1. amorphous In-Ga-Zn oxide (In:Ga:Zn = 1:3:2), defect-free, quenched sample 6: LAK ΔSCF on r²SCAN geometries (remark: such values missed their lab check; a learned potential made the glass) change in the mean binding-energy difference O 1s less In 3d (relative to crystalline In2O3) 0.36 eV, change in the mean binding-energy difference O 1s less Ga 2p (relative to crystalline β-Ga2O3) -0.11 eV, change in the mean binding-energy difference O 1s less Zn 2p (relative to crystalline ZnO) -0.19 eV